Computed values

optB86b-vdW run on orthorhombic TiTa (Cmmm) (remark: doubtful: it includes the strain energy of another functional's geometry) finished: formation energy per atom = 0.06 eV atom⁻¹
PBEsol run on monoclinic Ga7AlP3As5 (Pm) finished: a-axis lattice constant = 6.831 Å, length of lattice vector b = 3.946 Å, unit-cell parameter c = 13.08 Å, ρ_calc = 4.700 g/cm³, mean nearest-neighbor separation = 2.392 Å, angle between the a and c axes of the conventional cell = 100.1 deg
MS2 run on rhombohedral LiSbTe2 (11-20) (R-3m), 8.5 Å thick finished: E_vac − E_CBM = 4.03 eV
PBE+SOC run on monoclinic Ti3Sn2Sb2 (110) (C2/m), 8.0 Å thick finished: WF = 4.03 eV
LDA run on trigonal In2AlP2As (P3m1), neutral arsenic vacancy, vs. pure elements, 24 atoms/cell (remark: doubtful: it includes the strain energy of another functional's geometry) finished: defect formation enthalpy ΔH_f = 2.53 eV
rev-vdW-DF2 run on BP (P-6m2), neutral B interstitial, 36-atom cell finished: maximum change in position of a host atom = 0.834 Å
PBEsol run on HgZnS2 (P3m1) (remark: without LO-TO splitting) finished: maximum zone-center phonon frequency (no LO-TO splitting) = 325 cm^-1
optB88-vdW run on orthorhombic Fe8Co4NiPd3 (Pmm2) (remark: doubtful: it includes the strain energy of another functional's geometry) finished: energy relative to the composition-weighted average of Fe2CoNi and Fe2CoPd in their Pmma forms = 49.42 meV per atom
rev-vdW-DF2 run on trigonal NbBiCl (P3m1), 2D sheet, 2-layer-thick film finished: DOS within ~0.2 eV of E_F = 0.587 states/eV per atom
PBE run on orthorhombic Ga2Al2P3As (Amm2), cadmium atom occupying an aluminum lattice site (next to 4 P), 25% Cd substitution finished: a-axis lattice constant = 3.966 Å, length of lattice vector b = 7.936 Å, unit-cell parameter c = 11.23 Å, mean dopant–neighbour distance over the 4 closest atoms = 2.521 Å, relative change in mean atomic volume = 2.690 %
PBEsol+U run on orthorhombic TiIrO4 (Cmmm) finished: DOS within ~0.2 eV of E_F = 0.382 states/eV per atom
PBE0@PBE run on HfSiC2 (Cm) finished: calculated electronic band gap = 2.19 eV
SevenNet-l3i5 (machine-learned potential) run on hexagonal CaCuP (P6_3/mmc) finished: formation energy per atom = -0.88 eV atom⁻¹
PBE run on ZrN (I4/mmm), neutral H interstitial, under -0.75% of biaxial strain in the (001) plane, 32-atom cell finished: DOS within ~0.4 eV of E_F = 0.309 states/eV per atom
r2SCAN+rVV10 run on Pt4S3Se3Te2 (Pm) finished: DOS within ~0.4 eV of E_F = 0.208 states/eV per atom
PBE run on cubic YRuBi (F-43m) finished: a-axis lattice constant = 6.658 Å, ρ_calc = 8.978 g/cm³, mean nearest-neighbor separation = 2.883 Å, minimum distance between any two atoms = 2.883 Å